Task: estimate the SevenNet-0 (machine-learned potential) result for the Mn(Mo) defect (next to 6 Ge and 4 Si) in WMo2Ge3Si3 [Cm, No. 8] (1 in 6).
Answer: substitution energy 1.08 eV